DFT results

Compound, Space group, Case, experiment, Method, Remark, VBM depth below vacuum [eV]
Rb3BAs2, C2/c, "(110) surface, 19.5 Å film", -, HSE06, -, 3.00
InGaSTe, P-3m1, "sheet, 3 layers", -, OFR2, doubtful, 5.02
RbMgSbBr6, P312, "(11-20) surface, 10.6 Å film", -, r²SCAN, -, 6.79
(100) CuIn2AsTe2 surface, #119, 4.4 Å film, -, PBEsol, -, 4.41
ZnPS3, -, 2D sheet, -, HSE06, -, 7.05
GeSSe, -, 2D sheet, -, r²SCAN+D3(BJ), doubtful, 4.76
(001) PbFCl-type NdSF surface, -, 6.8 Å film, -, PBEsol, -, 5.87
(100) ScHfTaO6 surface, #102, 7.2 Å film, -, r²SCAN+D3(BJ)-ATM, -, 7.94
K2NaNbSe4, -, "(100)-cut slab, about 12 Å thick (on the ordered crystal's own axes), with S for the outermost Se", -, r²SCAN, -, 5.82
(110) ordered Ga0.5Al0.5Sb surface, #122, 13.0 Å film, -, HSE06, -, 5.05
(010) MgPb2S3 surface, #71, 11.5 Å film, -, MS1, -, 4.33
(11-20) LiCrSe2 surface, #166, 11.0 Å film, -, HISS, -, 5.73
(10-10) BaPdO3 surface, #186, 19.6 Å film, -, HISS, -, 5.70
(010) Cs2PdTe2 surface, #71, 16.4 Å film, -, HSEsol+SOC, -, 4.08
SiC (silicon carbide), #160, "2D sheet, 2 layers", SiC (phase not stated): ionisation energy = 6.46 eV (p-type; sum of electron affinity and band gap), LDA, doubtful, 5.01
ZrS2, -, "(001) film, about 13 Å thick", -, r²SCAN, -, 6.05
(110) ordered HgS0.5Se0.5 surface, #122, 8.5 Å film, -, HSE06, -, 5.93
Ra2SrPo3, P-3m1, "(10-10) surface, 17.4 Å film", -, HSE06, -, 4.59
(100) MgLa2SiO6 surface, #87, 5.4 Å film, -, PBEsol+D3(BJ), -, 5.53
LuCuO3, Pnma, "(100) surface, 12.2 Å film", -, r²SCAN+D3(BJ)-ATM, -, 6.22
Ca5S4Se, C2/m, "(100) surface, 11.6 Å film", -, HSE06, -, 4.30
(100) Mg2HfO4 surface, #12, 15.8 Å film, -, HISS+SOC, -, 8.02
PbI2, P3m1, "sheet, 2 layers", -, r²SCAN+rVV10, -, 6.55
RhAsTe, -, "(001) film, about 12 Å thick, with Sb for the outermost As", -, PBEsol, -, 4.82